Computed values

We ran DFT (LDA) on wurtzite ZnO with Ca on 50% of the cation sites (stress-free, one quasi-random Zn24Ca24O48 cell, single domain) (remark: the same calculation in r2SCAN+rVV10 missed its lab check; uncertain, as one strain is very soft) and found that its d33 piezoelectric coefficient is 62.6 pm/V, its d31 piezoelectric coefficient is -21.9 pm/V and its d15 piezoelectric coefficient is -4.7 pm/V.

When a shorted capacitor of polar (Pca21) Hf0.5Zr0.5O2 (111) between Ru(0001) electrodes (6 cation planes thick, ordered alloy, hcp Ru strained to fit the film, abrupt single-domain model, polarization counted from cubic fluorite, with V in place of all the outermost cations and 1/2 O added for each outermost cation at its top interface, polarized toward the top interface) is calculated with PBEsol on r2SCAN+rVV10 geometries (remark: not checked against measurements; sensitive to spin; the film became distorted at an interface), the electric field in the film perpendicular to the interfaces (positive in the polarisation direction) is 4.8 MV/cm.

We ran DFT (r2SCAN) on an O atom (bonded to 2 Ga and 1 Zn; 3.82 Å from the defect) at interstitial H (charge +1; as a hydroxyl; nearest metals Zn at 2.3 Å, Zn at 2.4 Å, Zn at 2.4 Å, Zn at 2.6 Å and Ga at 3.6 Å) in amorphous GaZnO_x (Ga/Zn = 1/1) (remark: such values missed their lab check; a learned potential made the glass) and found that its ¹⁷O quadrupolar coupling constant C_Q is 5.13 MHz and its asymmetry parameter η of the electric field gradient tensor is 0.33.

When a top Sn atom (originally bonded to 5 O and 1 F) carrying 1 PMe3 on fluorinated rutile SnO2(110), with 9.3 F per nm² (1.29 nm² cell) is calculated with r2SCAN+rVV10 (remark: a state may be metastable; sensitive to the slab's thickness), the atoms-in-molecules (AIM) Bader charge of Sn is 2.40 e, the total Bader charge of the ligands is 0.52 e, the Δz(Sn), outward positive is 0.15 Å, the length of the shortest bond between Sn and a surface atom is 2.08 Å and the residual coordination number of the Sn atom to the surface is 5.

When the reaction Ge-H* + Ta(NMe2)5 → Ge-Ta(NMe2)4* + HNMe2 (ligand exchange on a hydrogen-ended surface) on Ge(100)-(2×1), with one H on each dimer atom (1.28 nm² cell) is calculated with r2SCAN+rVV10 (remark: not checked against measurements), the E_ads before reaction (negative = bound) is -0.83 eV and the ΔE_rxn from the separated reactants to the separated products is -0.60 eV.

When the aqueous equilibrium [Co(C2H7NO)(H2O)4]³⁺ + C2H7NO ⇌ [Co(C2H7NO)2(H2O)2]³⁺ + 2 H2O (ligand, in any protonation state: ethanolamine) is calculated with LC-ωPBE-D3(BJ)/SMD//B3LYP-D4 with no outer waters (remark: the same calculation in ωB97M-V/SMD missed its lab check; the method's mean absolute error on like measurements is 10.4 log units), the log10 of the complex formation constant at 25 °C is 17.4.

When H₂O₂* → 2 OH* on PF₃-precovered Ir(111) (2.9 PF₃/nm²) (1.03 nm² cell) is calculated with optB88-vdW//rev-vdW-DF2 (remark: the same calculation in rev-vdW-DF2 missed its lab check on clean surfaces' barriers; any barrier to entering the layer is left out), the TS energy vs. gas-phase reactant is -0.70 eV.

We ran r2SCAN ΔSCF on r2SCAN+rVV10 geometries on an O atom (bonded to C, and to 2 Mo of the surface; one of 2 alike) of intact adsorbed Co(CO)3(NO) on pristine Mo(110) (coverage 0.89 per nm²) (remark: its lab check passed, but had no case like this) and found that its O 1s binding energy (referenced to the Fermi level, calibrated to one measured line) is 531.32 eV.

We ran r2SCAN with half a core hole on an O atom (neighbours Ga at 1.81 Å (which has 4 O), Ga at 1.83 Å (4 O), In at 2.21 Å (5 O)) in amorphous InGaO_x (In/Ga = 1/2) (defect-free, quenched sample 3, 1 eV broadening, energy scale calibrated to ZnO's measured peak) (remark: such values missed their lab check; a learned potential made the glass) and found that its E_onset (O K-edge, σ = 0.25 Mb) is 532.93 eV, its intensity-weighted mean energy of the O K-edge absorption (528–548 eV) is 539.06 eV, its position of the 1st of 3 absorption peaks at the O K edge is 535.5 eV, its hν at the 2nd of 3 O K-edge absorption maxima is 539.4 eV and its energy of the 3rd of 3 absorption maxima at the oxygen K edge is 547.2 eV.

When the reaction Si2H6* → 2 SiH3* on Si-terminated PtSi(011) (axes b < a < c) precovered with 17.7 Pt per nm² (1.58 nm² cell) is calculated with RPBE//rev-vdW-DF2 (remark: only an estimate, as no saddle converged; a reactant or product has no intact minimum; it binds differently on the clean surface), the E_TS(covered) − E_TS(clean), both relative to the gas phase is -0.19 eV.

When Al on Ga's site next to F on N's site in wurtzite GaN (P63mc) (charge +1, spin 1/2, about Cs symmetry, nucleus: N with 4 Ga at 1.94 to 1.95 Å, 1.94 Å from the atom with the most spin, mean of 2 alike) is calculated with r2SCAN on HSE06 geometries (remark: this charge is never the stable one), the spin density integrated over the atom's Voronoi cell is 0.051 electrons.

We ran r2SCAN+rVV10 on an O vacancy near the interface of SiO₂ on Si₀.₅Ge₀.₅(001) strained to Si (2.0 Å into the amorphous SiO2 from interface 1, total charge 0, reaction: Si-Si + HF → Si-F + H-Si) (remark: one path at one site in one model; an end point may not be fully relaxed; more than one step, with one saddle converged; not checked against measurements) and found that its energy of the transition state with respect to the neutral site plus free HF is 0.70 eV.

When the etch step (*Si)SiCl3 → *SiCl + SiCl2(g) (SiCl2 leaving; once the site has reacted with 2 HCl) on hydrogen-terminated silicon (110) with one Si-H bond per top-layer atom (1.25 nm² cell) is calculated with HSE06-D3(BJ)//r2SCAN+rVV10 with a CCSD(T) cluster correction (remark: r2SCAN+rVV10 missed its lab check on barriers; a higher saddle may lie on the way; a lower path may exist; other bonds change too), the kinetic barrier is 0.73 eV.

When a shorted capacitor of tetragonal (P4mm) KNbO3 (001) between Co-ended CoAl(001) electrodes (16 cation planes thick, ending in NbO2 below and KO above, CsCl-type CoAl strained to fit the film, abrupt single-domain model, polarized toward the top interface, reached by spontaneous reversal from the opposite polarity, planes counted from the interface that the polarization points away from) is calculated with r2SCAN+rVV10 (remark: not checked against measurements), the polar cation–anion off-centring along the film normal in cation layer 1 is 0.06 Å, the polar cation–anion off-centring along the film normal in cation layer 2 is 0.10 Å, the polar cation–anion off-centring along the film normal in cation layer 3 is 0.13 Å, the polar cation–anion off-centring along the film normal in cation layer 4 is 0.08 Å, the polar cation–anion off-centring along the film normal in cation layer 5 is 0.13 Å and the polar cation–anion off-centring along the film normal in cation layer 6 is 0.08 Å.

When WCl₆* → WCl₅* + Cl* on I-precovered, Si-terminated tetragonal WSi₂(112) (4.8 I/nm²) (1.24 nm² cell) is calculated with optB88-vdW//rev-vdW-DF2 (remark: the same calculation in rev-vdW-DF2 missed its lab check on clean surfaces' barriers; the saddle has no imaginary mode on a rigid slab; the layer rearranges into a higher form than its reference, and a lower one may exist), the TS energy vs. gas-phase reactant is -0.37 eV.

We ran r2SCAN with half a core hole on an O atom (neighbours Zn at 2.05 Å (which has 5 O), In at 2.07 Å (5 O), In at 2.20 Å (5 O), In at 2.38 Å (6 O); 3.78 Å from the defect) at an O vacancy (charge 0; the missing O was bonded to 3 In and 1 Zn; nearest metals Zn at 1.8 Å, In at 1.8 Å, In at 2.5 Å, In at 2.7 Å and Zn at 3.8 Å) in amorphous InZnO_x (In/Zn = 2/1) (1 eV broadening, energy scale calibrated to ZnO's measured peak) (remark: not checked against measurements; a learned potential made the glass) and found that its peak absorption cross section at the oxygen K edge (1st peak out of 3) is 0.98 Mb, its cross section at the 2nd of 3 maxima in the O K-edge NEXAFS is 0.94 Mb and its O K-edge absorption cross section at the 3rd of 3 peaks is 0.78 Mb.

When Siᵢ in orthorhombic ordered Mg₀.₅Zn₀.₅O (Pmc2₁, orthorhombic) (an ordered alloy) is calculated with r2SCAN with HSE06 band edges (remark: a lower state may be missing; a further charge may be stable), the upper limit of the stable charge-state range is 4 e and the lowest stable charge state is 1 e.

When W on Hf's site next to Y on Zr's site in HfZrO4 (Pc) (polar orthorhombic phase, Hf and Zr in alternate (001) planes, charge -1, spin 1, about C1 symmetry, nucleus: Zr with 7 O at 2.04 to 2.25 Å, 3.44 Å from the atom with the most spin) is calculated with r2SCAN on HSE06 geometries (remark: not checked against measurements), the quadrupolar coupling constant of ⁹¹Zr is 17.1 MHz.

We ran binary-encounter-Bethe (BEB) theory on G0W0 levels//ωB97X-D3(BJ) on gaseous GaH(OMe)2 (name: hydridodimethoxogallium) (remark: not checked against measurements) and found that its electron energy at the ionization cross section maximum is 84 eV.

When diffusion of C along the Σ3 (111) symmetric tilt grain boundary with a [11̄0] tilt axis in bcc Ta is calculated with RPBE (remark: the same calculation in r2SCAN missed its lab check), the E(substitutional C) − E(most stable C state there) is 0.48 eV and the relative stability of the C interstitial (energy above the lowest-energy C state there) is 0.00 eV.

When F on O's site next to Zn on Ga's site in β-Ga2O3 (C2/m) (charge +1, spin 1/2, on the Ga site with 4 O at a mean 1.84 Å and the O site with 3 Ga at a mean 1.91 Å, about C1 symmetry, nucleus: O with 2 Ga at 1.90 to 2.03 Å and 1 Zn at 1.96 Å, with the most spin) is calculated with hybrid DFT (HSE06), the ¹⁷O principal hyperfine coupling constant (smallest in magnitude) is 36.0 MHz, the ¹⁷O A-tensor eigenvalue of intermediate magnitude is 36.5 MHz, the ¹⁷O principal hyperfine coupling constant (largest in magnitude) is -284 MHz and the core-polarization contribution to the ¹⁷O isotropic hyperfine coupling constant is 91.9 MHz.

We ran optB88-vdW on rev-vdW-DF2 geometries on an ordered monolayer of the phosphonic acid C18H39O3P (R-PO(OH)2 → RPO3H* + ½ H2, R = octadecyl) on clean β-Mo₂N-structure W₂N(001), tetragonal phase (3.64 molecules per nm², 2 per cell) (remark: this kind of calculation missed its lab check; such changes were mostly too negative; noisy by about 0.05 eV) and found that its work function change upon coating is -1.92 eV.

We ran DFT-PBEsol on a random distribution of Ga on the Si sublattice of orthorhombic titanium disilicide (Fddd, orthorhombic) (2.9 per 100 lattice sites, or 4% of the Si sites) and found that its g(E_F), electronic density of states per atom at the Fermi level is 0.40 states/(eV atom).

When vacancy-mediated migration of Rh in hexagonal titanium diboride (P6/mmm, hexagonal) (on Ti's site, paired with a vacancy of Ti) is calculated with optB86b-vdW on r2SCAN geometries (remark: not checked against measurements; may not be converged with the cell's size), the solute–vacancy binding enthalpy at 0 K (positive when the pair is bound) is 0.63 eV.

When the [11̄0]-oriented step edge on the (110) face of molybdenum disilicide (C11b structure, unreconstructed, one layer high, from the vicinal (3 3 -2) surface with terraces 11.7 Å wide, third lowest-energy edge termination in PBEsol at midway chemical potentials, whose least coordinated atom is Mo with 5 neighbours, with 1 fewer Si atom per period than the crystal and its terraces would have, for the Mo atom with 9 neighbours within 3.13 Å) is calculated with DFT-PBEsol, the outward displacement from the bulk position normal to the vicinal surface is -0.05 Å, the mean bond strain with respect to the bulk crystal is -0.6 % and the occupied d-band center relative to the Fermi level is -2.55 eV.

We ran hybrid DFT (HSE06) on a dangling bond of Si3≡Si• type near the Si(001)/HfSiO₄ interface (0.6 Å into the Si from interface 1, the upper (001) face of Si against HfSiO4, total charge 0, reaction: Si• + H2S → Si-SH + H) (remark: one path at one site in one model; the released atom ends up bonded, not free; an end point may not be fully relaxed; the path dips below its start; not checked against measurements) and found that its reaction energy, ΔE is 0.29 eV.

When Te_P–V_P in zincblende gallium phosphide (F4̄3m, cubic) (charge +1, spin 1/2, about C1 symmetry, nucleus: Ga with 3 P at 2.36 to 2.44 Å and 1 Ga at 2.70 Å, 3.74 Å from the atom with the most spin) is calculated with hybrid DFT (HSE06) (remark: this charge is never the stable one; the isotropic part lacks core polarization), the smallest-magnitude principal value of the ⁶⁹Ga hyperfine tensor is 228 MHz, the gallium-69 hyperfine parameter along the principal axis of second-strongest coupling is 230 MHz and the ⁶⁹Ga A-tensor eigenvalue of largest magnitude is 269 MHz.

When cleavage along a (100) plane doped with P at Cu sites in cubic copper (Fm3̄m, cubic) (3.92 P per nm² or 1 per 4 primitive cells of the plane, neutral cell, cut between atomic planes 1.79 Å apart) is calculated with DFT (r2SCAN) (remark: this method missed its lab check), the E_seg per P atom (bulk → relaxed cleavage surface, negative values weaken cohesion) is -0.87 eV and the relative shift of the relaxed separation work from the pure-crystal value is -15.6 %.

We ran DFT (r2SCAN) on a Zn atom (bonded to 4 O; 2.92 Å from the defect) at an O vacancy holding one H (charge +1; as H on metal; the missing O was bonded to 2 In, 1 Ga and 1 Zn; nearest metals Ga at 1.7 Å, In at 2.2 Å, In at 2.5 Å, Zn at 2.5 Å and Ga at 3.2 Å) in amorphous In-Ga-Zn-O (In:Ga:Zn = 2:1:3) (remark: such values missed their lab check; a learned potential made the glass) and found that its ⁶⁷Zn quadrupole coupling C_Q (eQV_zz/h) is -20.2 MHz and its asymmetry parameter η of the electric field gradient tensor is 0.54.

We ran r2SCAN with semicore states on an O atom (bonded to 2 In and 2 Ga at 1.89 to 2.29 Å) (the higher in coupling of 2 such) in amorphous InGaO_x (In/Ga = 1/1) (defect-free, quenched sample 8) (remark: such values missed their lab check; a learned potential made the glass) and found that its ¹⁷O quadrupolar coupling constant C_Q is 2.80 MHz.

We ran r2SCAN (VASP) on As_Se at the (0001) I2 stacking fault in hexagonal cadmium selenide (P6₃mc, hexagonal) (charge -1) and found that its net atomic charge of As from Bader analysis, site nearest the fault plane is -0.7 e, its minimum As–Cd separation for the site nearest the fault plane is 2.554 Å, its off-center displacement of As at the site closest to the fault plane is 0.01 Å, its arsenic Bader net charge away from the fault (bulk-like site) is -0.7 e, its minimum As–Cd distance far from the fault plane is 2.554 Å and its off-center displacement of As far from the fault is 0.01 Å.

We ran DFT (r2SCAN) on an H interstitial near where HfO₂ meets the (0001) face of GaN (4.6 Å into the amorphous HfO2 from interface 2, the N face, (000-1), of GaN against HfO2, bonded to 1 O at charge +1, bonded to 3 Hf at charge -1) (remark: one site in one model; shallow levels aren't counted) and found that its stable charge state at the VBM of GaN is 1 e and its equilibrium charge state with E_F at the conduction band edge of GaN is -1 e.